The (110) surface of Ti2TcCo (space group Fm-3m) was studied in r²SCAN, where its work function equals 4.51 eV. The (112) surface of D022 TaAl3 (space group I4/mmm) was studied in r²SCAN, where its work function equals 4.36 eV. Experimentally, TaAl3 (phase not stated) has a work function of 3 eV (1500 K, approximate). The (11-20) surface of YRh3In2 (space group P-3m1) was studied in r²SCAN, where its work function equals 4.10 eV. Within r²SCAN, tetragonal Al2 Cu1 Tc1(211) (space group #123) is found to have a work function of 4.47 eV. tetragonal Cu1 Sn2 Zr1(113) (space group #129) was studied in r²SCAN, where its work function equals 4.33 eV. Within r²SCAN, tetragonal Be1 Fe2 Si1(111) (space group #139) is found to have a work function of 4.41 eV. Within r²SCAN, tetragonal La4 Ni2 Ru1(001) (space group #122) (without spin polarization) is found to have a work function of 2.45 eV. The (10-10) surface of La5Sb3 (space group P63/mcm) was studied in r²SCAN, where its work function equals 3.39 eV.